Ga4AlSb5 [Imm2] by PBE+D3(BJ) (remark: doubtful: it includes the strain energy of another functional's geometry) -> formation energy -0.1 eV/atom
GePtS2Se2 [P2/m], sheet, 1 layer by rVV10 -> formation energy -0.3 eV/atom